Calculated properties

We ran ωB97M-V/SMD//B3LYP-D4 on the first intermediate in the aqueous cleavage of the Ge-Ge bond of Ge(OH)2F-GeH3 (a cluster model of germanium) by OH⁻ (3 further explicit waters, etchant at 1 mol/L, associative path; at this point: adduct) and found that its Wiberg bond index of the Ge–Ge bond to the leaving group is 0.89, its IAO charge on the central Ge atom is 1.37 e and its IAO charge q(Ge) of the leaving atom is 0.23 e.

We ran LDA on a bilayer of WSSe (Se-W-S from the bottom) on WSSe (S-W-Se from the bottom) midway between AbA BcB and AbA CaC stacking (at -2% biaxial strain, sites lettered from the bottom, anions in capitals) (remark: not checked against measurements) and found that its total energy minus that of the AbA BcB stacking sequence is 14.42 meV per unit cell and its vertical distance between the nearest atomic planes of adjacent layers is 3.307 Å.

We ran TASK on r2SCAN geometries on ZnTe:I (F-43m, [I] = 1.1×10²¹ cm⁻³, 6.25% of the Te sublattice) (periodic array of neutral dopants, at the undoped r2SCAN+rVV10 lattice, no spin-orbit coupling) (remark: not checked against measurements) and found that its Fermi energy measured from the bottom of the conduction band for rigid filling of the undoped host bands with as many electrons is 0.592 eV and its density of states at EF with the host bands unperturbed and EF shifted to give the same electron concentration is 6.2e+21 per eV per cm³.

When O-covered RuAl(110) at a coverage of 4.0 O atoms/nm², starting from the clean surface (1.00 nm² cell) is calculated with r2SCAN+rVV10 (remark: a rebuilt layer, which a real surface needn't reach; r2SCAN+rVV10's magnetism here may be an artefact; this method missed its lab check on level shifts), the φ is 4.69 eV and the work function shift with respect to the unmodified surface is -0.14 eV.